Within LAK on r2SCAN geometries, a Ga atom (bonded to 4 O; 3.52 Å from the defect) at interstitial H (charge -1; as H on metal; nearest metals Ga at 1.6 Å, In at 2.1 Å, Zn at 2.6 Å, Zn at 3.2 Å and Zn at 3.3 Å) in amorphous InGaZnO4 (cooled at 3 K/ps) (remark: such values missed their lab check; a learned potential made the glass; usually not the lowest form at this charge; includes a lasting rearrangement of the glass) is found to have a ⁷¹Ga NMR quadrupolar coupling parameter C_Q of 17.4 MHz.